Computed values

TiGaAl2 (space group P4/mmm) by r2SCAN meta-GGA → interband ε2 (0.5 eV) 52, interband ε2 (0.75 eV) 29, interband ε2 (1 eV) 19, interband ε2 (1.25 eV) 15, interband ε2 (1.5 eV) 13, interband ε2 (2 eV) 15
Sn₃Ti₅B (space group P6₃/mcm) by r2SCAN meta-GGA → electrons per atom (filled shells, Ti 3d) 3.0, band centre from the Fermi level (filled shells, Ti 3d) -1.59 eV, electrons per atom (filled shells, Sn 5s) 1.4, band centre from the Fermi level (filled shells, Sn 5s) -7.95 eV, electrons per atom (filled shells, Sn 5p) 3.1, band centre from the Fermi level (filled shells, Sn 5p) -2.91 eV
Fe₂Ca₃O₆ (space group I4/mmm) by r2SCAN+U → gap slope with pressure -6.5 meV/GPa, theoretical gap slope with log volume 0.87 eV, log moment slope with log volume 0.15, hydrostatic bulk modulus 133 GPa
K2UBr2Cl4 (space group C2/m) by r2SCAN+U → sizes of spin moments (with spin-orbit coupling, U) 1.76 μB, net spin moment (with spin-orbit coupling) 1.90 μB per formula unit